Calculated properties

Calculations on Fe2GaAs2 (Pm) with r²SCAN yield a magnetic moment of 0.00 μB per atom. Calculations on BeAl4Te7 (C2) with r²SCAN yield a formation energy of -0.54 eV per atom. Calculations on LaBiHf2O7 (P3121) with HSE yield a calculated band gap of 4.93 eV. With HSE06+D3, we obtain for As2Se2S (R-3m) an electronic permittivity of 25.24, a lowest optical vibration at Γ of 58 cm⁻¹ and a highest vibration at Γ, with the longitudinal shift of 305 cm⁻¹. With r²SCAN, we obtain for Pb2LaCu3O7 (Pmmm) a largest atomic moment of 0.41 μB, a magnetisation of 0.00 T, a size of the spin polarisation at Fermi level of 0.00 % and a lead of parallel spins over the best other order of -21 meV per magnetic atom. With r²SCAN, we obtain for CdIn2GeN4 (Pmn21) a bulk modulus of 150 GPa. Calculations on sphalerite-type CdTe with r²SCAN yield an electronic permittivity by r2SCAN of 7.49. Experiment gives it an electronic permittivity of 7.2 (zincblende, 300 K). Calculations on As2O2S (P1) with r2SCAN+rVV10 yield a density of 3.41 g/cm³, an energy above competing phases of 33 meV/atom and a cohesive energy of 3.87 eV/atom. Calculations on BiAuS2 (P3m1) with rev-vdW-DF2 yield a volume of 24.3 Å³ per atom. With AMSET without the carriers' screening of phonons (r2SCAN's bands fitted to HSE06's, with spin-orbit coupling), we obtain for GeSiSe3 (C2/m) a mobility of electrons at 600 K by AMSET of 41 cm²/(V s), a Seebeck coefficient with 10¹⁹ electrons per cm³ at 600 K by AMSET of -311 μV/K, a mobility of electrons at 600 K by AMSET along the second-best axis of 31 cm²/(V s), a rate at which polar phonons scatter electrons in the pure crystal at 600 K of 96.1 per ps, a share of polar phonons in the pure crystal's scattering of electrons at 600 K of 88 % and a conductivity with 10¹⁹ electrons per cm³ at 600 K by AMSET of 54 S/cm. With r²SCAN, we obtain for Cu11Zn6GeSe3S15 (P31m) a calculated band gap of 0.00 eV. With r²SCAN, we obtain for LaY(BH4)6 (Fm-3) a density of 1.45 g/cm³, an energy above competing phases of 0 meV/atom and a cohesive energy of 3.50 eV/atom. With r2SCAN+rVV10, we obtain for K2AlOHF5 (P2) a magnetic moment of 0.00 μB per atom. Calculations on ZnTiO3 (R-3c) with HSE yield a calculated band gap of 4.03 eV. When ZnTiO3 (R-3) is measured, the band gap is 3.06 eV. Calculations on Sr2MgBi2 (Cmc21) (temperature: 600, bands: hse06, carriers: holes, doping: 19) with strained cells' levels (r2SCAN, without spin-orbit coupling) yield a holes' deformation potential of 2.7 eV. Calculations on BaCaTiO4 (P21/c) with r²SCAN yield a density of 4.27 g/cm³, an energy above competing phases of 69 meV/atom and a cohesive energy of 6.17 eV/atom.